Calculated properties

Task: estimate the r2SCAN result for TiRhCoZn (space group F$\bar{4}$3m, #216) (at 20 gigapascals).
Answer: ρ$_{calc}$ 9.593 g/cm3, nearest-neighbor distance averaged over all atoms 2.491 Å and mean Ti-site bond distance (CN = 12) 2.620 Å

Task: estimate the AM05 result for Mg2SiGeSb4 (space group I-4).
Answer: softest optical mode frequency at q = 0 (negative if unstable) 43.38 1/cm

Task: estimate the PET-OMat-S+D3(BJ) (machine-learned potential) result for Ba2SrBi2 (space group P-3m1).
Answer: cell volume per atom 44.1 Å^3/atom

Task: estimate the GFN1-xTB (tight binding) result for Si$_{3}$C (space group Pmn2$_{1}$, #31) (-0.5% biaxial strain parallel to (100)).
Answer: cell volume per atom 16.0 Å^3/atom

Task: estimate the LDA result for ScIrSn (space group F$\bar{4}$3m, #216) (remark: without LO-TO splitting).
Answer: highest phonon wavenumber at q = 0 (without LO–TO splitting) 224 1/cm

Q: What does r2SCAN give for TaCo2In (space group Fm-3m)?
A: The softest optical mode frequency at q = 0 (negative if unstable) is 159.9 1/cm.

Q: What does LDA give for Co$_{2}$TaSi$_{2}$ (space group I4/mmm, #139)?
A: The electronic DOS in a window of about ±0.2 eV centered on the Fermi energy is 0.464 states/eV per atom.

Q: What does r2SCAN give for Al5AsSb4 (space group Imm2) (remark: without LO-TO splitting)?
A: The highest phonon wavenumber at q = 0 (without LO–TO splitting) is 340 1/cm.

Task: estimate the HSEsol result for Si4C3Ge (space group P-43m) (at 6 GPa).
Answer: theoretical E$_{g}$ 0.00 eV

Task: estimate the r2SCAN result for CaGeIn4Se8 (space group R3m).
Answer: softest optical mode frequency at q = 0 (negative if unstable) 36.39 1/cm

Task: estimate the r²SCAN+SOC result for Ga5N2Sb3 (space group Imm2) (remark: doubtful: it includes the strain energy of another functional's geometry).
Answer: formation energy from the elements -0.06 eV per atom

Task: estimate the BEEF-vdW result for SrPtGe2 (space group R-3m).
Answer: formation energy from the elements -0.65 eV per atom

Task: estimate the PBEsol result for Fr$_{2}$NbOF$_{5}$ (space group I4mm, #107) (-3% [100] uniaxial strain).
Answer: softest optical mode frequency at q = 0 (negative if unstable) 11.65 1/cm, mean electronic dielectric constant ε$_{∞}$ 2.364 and polarization-averaged long-wavelength refractive index 1.537

Task: estimate the vdW-DF3-opt2 result for Ir2CuAl4 (space group R-3m) (remark: doubtful: it includes the strain energy of another functional's geometry).
Answer: formation energy from the elements -0.69 eV per atom

Task: estimate the HSE06 result for BaSr$_{3}$O$_{4}$ (space group Pm$\bar{3}$m, #221).
Answer: softest optical mode frequency at q = 0 (negative if unstable) 91.17 1/cm

Task: estimate the r2SCAN result for GeSn$_{2}$ (space group P3m1, #156) (+3% [0001] uniaxial strain).
Answer: average strain perpendicular to the loading direction -0.619 %

Q: What does PBEsol give for Mg$_{2}$Zn$_{3}$CdSe$_{2}$Te$_{4}$ (space group C2, #5)?
A: The cell volume per atom is 28.4 Å^3/atom.

Task: estimate the HISS result for NaLa$_{2}$C$_{3}$O$_{9}$F (space group P$\bar{6}$m2, #187).
Answer: theoretical E$_{g}$ (direct) 7.052 eV

Q: What does rev-vdW-DF2 give for SbSeBr (space group P3m1, #156)?
A: The ρ$_{calc}$ is 5.217 g/cm3, the nearest-neighbor distance averaged over all atoms is 2.874 Å, the unit cell dimension a is 4.036 Å, the c lattice constant is 6.333 Å and the mean Br-site bond distance (CN = 3) is 3.027 Å.
In the lab, SbSeBr (Pnma) shows a density of 5.57 g/cm³ (298 K, X-ray).

Q: What does HSE06 give for PbLaNaSeTe2 (space group Cmcm)?
A: The ρ$_{calc}$ is 6.184 g/cm3, the nearest-neighbor distance averaged over all atoms is 2.947 Å, the unit cell dimension a is 4.654 Å, the unit-cell edge length b is 14.52 Å, the c lattice constant is 11.18 Å and the mean Na-site bond distance (CN = 4) is 2.853 Å.

Task: estimate the vdW-DF-cx result for VCo$_{2}$Zn (space group Fm$\bar{3}$m, #225).
Answer: softest optical mode frequency at q = 0 (negative if unstable) 222.4 1/cm

Task: estimate the LDA result for Ga$_{3}$AlP$_{2}$N$_{2}$ (space group Cmm2, #35).
Answer: formation energy from the elements -0.45 eV per atom

Task: estimate the rVV10 result for H$_{2}$AsPZrO$_{6}$ (space group P3, #143).
Answer: cell volume per atom 12.9 Å^3/atom

Q: What does BEEF-vdW give for luzonite-type In3GaAs4 (space group P-43m)?
A: The cell volume per atom is 28.6 Å^3/atom.

Q: What does BLYP give for LuYO$_{4}$ (space group Cm, #8)?
A: The hole effective mass (harmonic mean over directions) is 2.345 m_0.

Task: estimate the PBEsol result for InSb$_{2}$ (space group P$\bar{3}$m1, #164).
Answer: cell volume per atom 28.1 Å^3/atom

Task: estimate the r2SCAN result for BeCu$_{2}$Cl$_{4}$ (space group I$\bar{4}$2m, #121) (at 8 gigapascals).
Answer: cell volume per atom 16.9 Å^3/atom

Q: What does LDA give for Ba$_{2}$Rh (space group P$\bar{3}$m1, #164) (in the unit cell of Ba$_{2}$Au)?
A: The electronic DOS in a window of about ±0.2 eV centered on the Fermi energy is 0.749 states/eV per atom and the mean Fermi velocity ⟨v$_{F}$⟩ is 4.050 10⁵ m/s.

Q: What does PBEsol give for Ta$_{3}$WCo$_{2}$ (space group Fmm2, #42) (-1.5% biaxial strain parallel to (001)) (remark: without LO-TO splitting)?
A: The highest phonon wavenumber at q = 0 (without LO–TO splitting) is 373 1/cm.

Q: What does r²SCAN+SOC give for Hf$_{4}$O (space group Pm$\bar{3}$m, #221)?
A: The theoretical E$_{g}$ is 0.00 eV.

Task: estimate the HSE06+D3 result for AuBr$_{3}$ (space group P$\bar{1}$, #2) (at 1.5 gigapascals).
Answer: theoretical E$_{g}$ 1.61 eV

Task: estimate the WC result for RbTcF$_{6}$ (space group Fm$\bar{3}$m, #225) (+1% biaxial strain parallel to (110)).
Answer: cell volume per atom 25.4 Å^3/atom